Simulation summary

Task: estimate the r2SCAN result for Rb3CrH6 (Fm-3m).
Answer: net magnetic moment μ 0.30 μ_B/atom

Task: estimate the r2SCAN result for the (11-20) surface of Co5Cu2 (R-3m) (3.7 Å film).
Answer: net magnetic moment μ 1.39 μ_B/atom